First-principles data

the reaction N2H4* + CH3O* → CH3OH* + NH2NH* on Hf/N-terminated HfN(100); RPBE//rev-vdW-DF2 (remark: a lower minimum lies just before the saddle); ETS − EIS, with the reactants adsorbed separately as the initial state 0.73 eV